Simulation summary

[a dielectric-dependent hybrid+SOC] interface of KSbO3 with NaNbO3, strained to NaNbO3 (001) (remark: this method failed a lab check: barrier for electrons): conduction band offset ΔE_c (positive if lower in KSbO3) = 2.184 eV
[DFT-r2SCAN] K contact on CdSe(000-1): specific interface energy γ_i = -1.98 J/m²